First-principles data

HSE06 on r2SCAN geometries run on amorphous 4:2:3 indium-gallium-zinc oxide, In atom (neighbours O at 2.08, 2.18, 2.27, 2.30, 2.50 and 2.60 Å; H at 1.84 Å; nearest metal Ga at 3.06 Å; 1.84 Å from the defect) at an O vacancy holding one H (charge -1; as H on metal; the missing O was bonded to 2 In and 1 Ga; nearest metals In at 1.9 Å, In at 2.1 Å, Ga at 2.9 Å, In at 3.1 Å and Ga at 3.2 Å) (remark: such values missed their lab check, which had only other elements; a learned potential made the glass; it may ionize in a larger cell; metals trap two of the electrons, and in HSE06 such forms are almost never as stable as charge +1; includes a lasting rearrangement of the glass) finished: C_Q(¹¹⁵In) = -232 MHz, EFG asymmetry parameter η = 0.55
r2SCAN+rVV10//rev-vdW-DF2 run on H2O on the Sc/Si-terminated ScSi(010) surface (c < a < b setting) (remark: the same calculation in rev-vdW-DF2 missed its lab check on binding energies) finished: Gibbs free energy change on adsorption (harmonic) at 200 °C and 10 Pa = 0.14 eV, Gibbs free energy change on adsorption (harmonic) at 300 °C and 10 Pa = 0.34 eV, Gibbs free energy change on adsorption (harmonic) at 400 °C and 10 Pa = 0.55 eV
ωB97M-V/C-PCM//B3LYP-D4 run on oxidation by aqueous H2O2 of the Si–Si bond in silicon modeled as a SiH(SiH3)2–SiH3 cluster, 3 further explicit waters, etchant at 1 mol/L, multistep oxidation (remark: this method missed its lab check; the change with temperature is unreliable) finished: log10 k (Eyring, per bond, k in s⁻¹, 80 °C, 1 M etchant) = -9.4
r2SCAN+rVV10 run on short-circuited capacitor of tetragonal P4mm KNbO3(001) with TiC(001) electrodes, 16 cation planes thick, ending in NbO2 below and KO above, rock-salt TiC strained to fit the film, abrupt single-domain model, polarized toward the top interface, planes counted from the interface that the polarization points away from (remark: not checked against measurements; the electrode is strained by up to 8.1%) finished: cation ⟨q_Bader⟩ in cation layer 1 = 2.70 e, cation ⟨q_Bader⟩ in cation layer 2 = 0.83 e, cation ⟨q_Bader⟩ in cation layer 3 = 2.86 e, cation ⟨q_Bader⟩ in cation layer 4 = 0.83 e, cation ⟨q_Bader⟩ in cation layer 5 = 2.86 e, cation ⟨q_Bader⟩ in cation layer 6 = 0.83 e
ωB97M-V//ωB97X-D3(BJ) run on gaseous TaCl3, name: tantalum trichloride (remark: a ground state's spin is unsure; spin-contaminated) finished: Eel(S = 1) − Eel(S = 0) = 0.10 eV
r2SCAN+rVV10 run on perovskite SrTiO3 with 3 Ba for Sr in 4 formula units, lowest arrangement found, (001) film clamped to the lattice of SrMoO3, space group Pm (remark: not checked against measurements; for one orientation of the dopants) finished: computed E_gap = 2.51 eV
optB88-vdW//r2SCAN+rVV10 run on m-ZrO2(-111) hydroxylated with 4.5 bridging OH nm⁻², inhibitor layer of butanethiol (bound by BuSH + OH* → C4H9S* + H2O), 1.33 nm² cell (remark: r2SCAN+rVV10 missed its lab check on layers' densities and losses) finished: stepwise reaction energy per added molecule for a coverage increase from 0 to 0.8 molecules/nm² = -0.41 eV, stepwise reaction energy per added molecule for a coverage increase from 0.8 to 1.5 molecules/nm² = -0.41 eV, stepwise reaction energy per added molecule for a coverage increase from 1.5 to 2.3 molecules/nm² = -0.46 eV, stepwise reaction energy per added molecule for a coverage increase from 2.3 to 3 molecules/nm² = -0.07 eV, stepwise reaction energy per added molecule for a coverage increase from 3 to 3.8 molecules/nm² = 0.17 eV
r2SCAN meta-GGA run on amorphous 3:1:1 indium-gallium-zinc oxide, Ga atom (bonded to 4 O and 1 H; to 4 O without the defect; 1.84 Å from the defect) at interstitial H (charge -1; as H on metal; nearest metals In at 1.8 Å, Ga at 1.8 Å, In at 3.1 Å, Ga at 3.1 Å and In at 3.4 Å) (remark: such values missed their lab check; a learned potential made the glass; usually not the lowest form at this charge) finished: C_Q (e²qQ/h) of ⁷¹Ga = -10.9 MHz, EFG asymmetry parameter η = 0.42
r2SCAN+rVV10 run on a free-standing (001) film of 6 cation layers cut from monoclinic (P21/c) HfO2, with 1 × (O added as a peroxide) on each face per 26 Å² cell (remark: not checked against measurements) finished: effective coordination number in cation layer 1 from the surface, averaged over both faces = 5.9, effective coordination number in cation layer 2 from the surface, averaged over both faces = 6.7, effective coordination number in cation layer 3 from the surface, averaged over both faces = 6.7
DFT-LDA run on polar orthorhombic (Pca21) Hf0.5Zr0.5O2 with Ti on 6.25% of the cation sites, (111) film at +3% biaxial strain, one quasi-random Hf15Zr15Ti2O64 cell, uniform polarization reversal with oxygen crossing the cation planes, through Pbcm (remark: not checked against measurements) finished: barrier height for polarization switching = 168.5 meV per formula unit, energy of the polarization-reversed state with respect to the starting state, for a fixed dopant arrangement = 3.7 meV per formula unit, half the switched polarization along c = 75.4 μC cm⁻²
RPBE run on O at the coincidence interface of Rh(111) with N-terminated wurtzite AlN(000-1), one solute atom per 0.75 nm², matched at 4:3 surface cells, rotated by 30°, AlN strained by -0.1% and -0.1% (remark: not checked against measurements; an idealized interface, with no sites tried inside the AlN) finished: E_seg at the most stable segregation site, relative to an interstitial site in bulk Rh (negative if bound) = -1.38 eV
r2SCAN with semicore states run on amorphous In-Ga-Zn oxide (In:Ga:Zn = 1:1:4), O atom (bonded to 1 In and 3 Zn at 1.97 to 2.21 Å), defect-free, quenched sample 2 (remark: such values missed their lab check; a learned potential made the glass) finished: ¹⁷O quadrupolar coupling constant C_Q = -2.37 MHz
optB88-vdW//rev-vdW-DF2 run on CH2CHC on β-Mo2N(001) with both Mo and N atoms in the terminating layer (remark: the same calculation in rev-vdW-DF2 missed its lab check; the program warned about an electronic state) finished: formation energy (reference species: CH4(g), H2(g)) = 2.17 eV
vdW-DF2 run on O3 on TiN(111) capped by 1 ML O in the N lattice sites of the next layer, coverage 1.08 per nm², intact (remark: not checked against measurements; an idealized termination; at best metastable, as a reacted form is lower in r2SCAN+rVV10; a bond of the surface opens) finished: adsorption energy (negative if bound) = -4.04 eV
HSE06 on r2SCAN geometries run on amorphous 3:1:2 indium-gallium-zinc oxide, O atom (bonded to 2 In and 2 Zn; to 2 In and 1 Zn without the defect; 3.58 Å from the defect) at interstitial H (charge -1; as a hydroxyl; nearest metals In at 2.4 Å, In at 2.5 Å, Ga at 2.6 Å, Zn at 2.7 Å and Zn at 2.8 Å) (remark: such values missed their lab check; a learned potential made the glass; metals trap two of the electrons, and in HSE06 such forms are almost never as stable as charge +1; the sign means little, as η is near 1) finished: ¹⁷O quadrupolar coupling constant C_Q = 3.85 MHz
LAK on r2SCAN geometries run on amorphous 2:2:1 indium-gallium-zinc oxide, 98 O atoms, defect-free, quenched sample 8 (remark: such values missed their lab check; a learned potential made the glass) finished: mean absolute ¹⁷O quadrupolar coupling constant C_Q over all sites = 3.77 MHz, mean absolute ¹⁷O quadrupolar coupling constant C_Q over the 61 sites coordinated by 3 metal atoms = 4.58 MHz, mean absolute ¹⁷O quadrupolar coupling constant C_Q over the 37 sites coordinated by 4 metal atoms = 2.43 MHz